{"formula": "the reaction CH3N(CH3)CHC(CH2)O* → CH3N(CH2)CHC(CH2)O* + H* on Cu(111)", "xc": "rev-vdW-DF2", "carbon-hydrogen distance in the activated complex (bond being broken) [Å]": 1.84, "transition-state imaginary-mode wavenumber with immobile slab atoms, sign dropped [cm⁻¹]": 604, "net Bader charge on the adsorbate in the activated complex [e]": -0.57, "ZPE correction to the forward barrier [eV]": -0.17}
{"formula": "CH₂CHCHCH* → CHCHCHCH* + H* on N/Ti-terminated TiN(100)", "xc": "rev-vdW-DF2", "carbon-hydrogen distance in the activated complex (bond being broken) [Å]": 1.58, "transition-state imaginary-mode wavenumber with immobile slab atoms, sign dropped [cm⁻¹]": 941, "net Bader charge on the adsorbate in the activated complex [e]": -0.68, "ZPE correction to the forward barrier [eV]": -0.13}
{"formula": "CH₂CHCHCH₂* + O* -> CH₂CHCCH₂* + OH* on Ir (111)", "xc": "rev-vdW-DF2", "remark": "a lower path, on which other bonds change too, may exist", "carbon-hydrogen distance in the activated complex (bond being broken) [Å]": 1.49, "transition-state H–O distance for the bond being formed [Å]": 1.13, "transition-state imaginary-mode wavenumber with immobile slab atoms, sign dropped [cm⁻¹]": 928, "net Bader charge on the adsorbate in the activated complex [e]": -0.75, "ZPE correction to the forward barrier [eV]": -0.17}
{"formula": "CHCHCHC* + O* -> CCHCHC* + OH* on Mo (110)", "xc": "rev-vdW-DF2", "carbon-hydrogen distance in the activated complex (bond being broken) [Å]": 1.59, "transition-state H–O distance for the bond being formed [Å]": 1.23, "transition-state imaginary-mode wavenumber with immobile slab atoms, sign dropped [cm⁻¹]": 1454, "net Bader charge on the adsorbate in the activated complex [e]": -2.56, "ZPE correction to the forward barrier [eV]": -0.12}
{"formula": "CH₂C(O)O* → CHC(O)O* + H* on Ru(101̄1)", "xc": "rev-vdW-DF2", "carbon-hydrogen distance in the activated complex (bond being broken) [Å]": 1.59, "transition-state imaginary-mode wavenumber with immobile slab atoms, sign dropped [cm⁻¹]": 837, "net Bader charge on the adsorbate in the activated complex [e]": -0.91, "ZPE correction to the forward barrier [eV]": -0.14}
{"formula": "CH₂CH* → C₂H₂* + H* on Rh(211)", "xc": "rev-vdW-DF2", "carbon-hydrogen distance in the activated complex (bond being broken) [Å]": 1.51, "transition-state imaginary-mode wavenumber with immobile slab atoms, sign dropped [cm⁻¹]": 795, "net Bader charge on the adsorbate in the activated complex [e]": -0.40, "ZPE correction to the forward barrier [eV]": -0.19}
{"formula": "splitting of adsorbed CH₃NH₂ into adsorbed CH₂NH₂ and one hydrogen adatom on the silicon-terminated (101̄1) plane of hexagonal MoSi₂", "xc": "rev-vdW-DF2", "carbon-hydrogen distance in the activated complex (bond being broken) [Å]": 1.43, "transition-state imaginary-mode wavenumber with immobile slab atoms, sign dropped [cm⁻¹]": 955, "net Bader charge on the adsorbate in the activated complex [e]": -0.38, "ZPE correction to the forward barrier [eV]": -0.17}
{"formula": "the reaction CH2N* → HCN* + H* on Ni-terminated δ-Ni2Si(100) (axes b < a < c)", "xc": "rev-vdW-DF2", "carbon-hydrogen distance in the activated complex (bond being broken) [Å]": 1.42, "transition-state imaginary-mode wavenumber with immobile slab atoms, sign dropped [cm⁻¹]": 680, "net Bader charge on the adsorbate in the activated complex [e]": -0.44, "ZPE correction to the forward barrier [eV]": -0.18}
{"formula": "reaction Ti(CH3CH(CH3)O)2* → Ti(CH3CH(CH3)O)(CH3C(CH3)O)* + H* on Si-terminated C49-TiSi2(021) (axes a < c < b)", "xc": "rev-vdW-DF2", "remark": "the barrier may be too low, as DFT didn't follow the whole path; the saddle is mainly another motion than the bond's breaking", "carbon-hydrogen distance in the activated complex (bond being broken) [Å]": 2.31, "transition-state imaginary-mode wavenumber with immobile slab atoms, sign dropped [cm⁻¹]": 36, "net Bader charge on the adsorbate in the activated complex [e]": -0.38, "ZPE correction to the forward barrier [eV]": -0.16}
{"formula": "C₂H₅* + O* -> CH₃CH* + OH* on Co (0001)", "xc": "rev-vdW-DF2", "carbon-hydrogen distance in the activated complex (bond being broken) [Å]": 1.47, "transition-state H–O distance for the bond being formed [Å]": 1.26, "transition-state imaginary-mode wavenumber with immobile slab atoms, sign dropped [cm⁻¹]": 1569, "net Bader charge on the adsorbate in the activated complex [e]": -1.11, "ZPE correction to the forward barrier [eV]": -0.12}
{"formula": "reaction tmm* → CH2C(CH)CH2* + H* on Al-terminated θ-CuAl2(001)", "case": "tmm: trimethylenemethane", "xc": "rev-vdW-DF2", "remark": "the surface itself rearranges", "carbon-hydrogen distance in the activated complex (bond being broken) [Å]": 1.82, "transition-state imaginary-mode wavenumber with immobile slab atoms, sign dropped [cm⁻¹]": 802, "net Bader charge on the adsorbate in the activated complex [e]": -2.29, "ZPE correction to the forward barrier [eV]": -0.21}
{"formula": "CH₃C(CH)O* + O* -> CH₃C(C)O* + OH* on Ni (111)", "xc": "rev-vdW-DF2", "carbon-hydrogen distance in the activated complex (bond being broken) [Å]": 1.44, "transition-state H–O distance for the bond being formed [Å]": 1.27, "transition-state imaginary-mode wavenumber with immobile slab atoms, sign dropped [cm⁻¹]": 1631, "net Bader charge on the adsorbate in the activated complex [e]": -1.33, "ZPE correction to the forward barrier [eV]": -0.15}
{"formula": "reaction cyclo[CH2CH2CH2CH2CH2]* → cyclo[CH2CH2CH2CH2CH]* + H* on Si-terminated TiSi(210) (axes b < c < a)", "xc": "rev-vdW-DF2", "carbon-hydrogen distance in the activated complex (bond being broken) [Å]": 1.73, "transition-state imaginary-mode wavenumber with immobile slab atoms, sign dropped [cm⁻¹]": 714, "net Bader charge on the adsorbate in the activated complex [e]": -0.60, "ZPE correction to the forward barrier [eV]": -0.16}
{"formula": "CH₃CHCH₂* → CH₂CHCH₂* + H* on Co/Si-terminated CoSi₂(110)", "xc": "rev-vdW-DF2", "carbon-hydrogen distance in the activated complex (bond being broken) [Å]": 1.52, "transition-state imaginary-mode wavenumber with immobile slab atoms, sign dropped [cm⁻¹]": 790, "net Bader charge on the adsorbate in the activated complex [e]": -0.71, "ZPE correction to the forward barrier [eV]": -0.13}
{"formula": "the reaction CH3N(C)CH3* + O* → CH3N(C)CH2* + OH* on W(110)", "xc": "rev-vdW-DF2", "carbon-hydrogen distance in the activated complex (bond being broken) [Å]": 1.50, "transition-state H–O distance for the bond being formed [Å]": 1.20, "transition-state imaginary-mode wavenumber with immobile slab atoms, sign dropped [cm⁻¹]": 1186, "net Bader charge on the adsorbate in the activated complex [e]": -1.96, "ZPE correction to the forward barrier [eV]": -0.13}
{"formula": "elementary step CHNH₂* → CNH₂* + H* on the Ru/Si-terminated (110) surface of RuSi in the CsCl structure type", "xc": "rev-vdW-DF2", "carbon-hydrogen distance in the activated complex (bond being broken) [Å]": 1.53, "transition-state imaginary-mode wavenumber with immobile slab atoms, sign dropped [cm⁻¹]": 743, "net Bader charge on the adsorbate in the activated complex [e]": -0.82, "ZPE correction to the forward barrier [eV]": -0.12}